HSE06 ΔSCF on r²SCAN geometries gives the Ca_Hf-Cuᵢ complex in monoclinic hafnium oxide (charge -1, atom: O with 1 Cu at 1.97 Å, 2 Hf at 2.04 to 2.10 Å and 1 Ca at 2.30 Å, 2.0 Å from the defect) (remark: such values missed their lab check) an O 1s core-level shift relative to the same site in the perfect crystal of -0.36 eV and an O 1s core-level binding energy shift relative to the average over O sites in the perfect crystal of -0.61 eV.

DFT-PBEsol predicts that the band of the O-H stretch of hydrogen-bonded OH bonded to Si (the lower in wavenumber of 2 such; one mode per cell) at the reacting site after the step O-H* + HfCl4 → O-HfCl3* + HCl on alpha-quartz SiO₂(101̄0) carrying 7.6 vicinal silanols per square nanometre (in-plane cell area of 1.3 nm²) (remark: the product may have lower forms) has a mean length of the bonds involved in the stretch of 1.003 Å.

r²SCAN+rVV10 gives NaCl-type GaN with 12.5% Be and 12.5% Ge substitution on the cation sublattice (unstressed, disorder represented by a single Ga₃₆Be₆Ge₆N₄₈ quasirandom cell) (remark: the same calculation in HSE06 missed its lab check) a calculated energy gap (counting any defect levels) of 1.46 eV.

DFT-PBEsol gives the band of the umbrella of CH3 bonded to O (one mode per cell) at the reacting site before the step OMe* → H2C=O* + H* (earlier: OMe is adsorbed alone) on bare (110)-oriented Mo (in-plane cell area of 1.1 nm²) (remark: such values missed their lab check in r2SCAN+rVV10) a ν̃_harm of 1378 cm-1.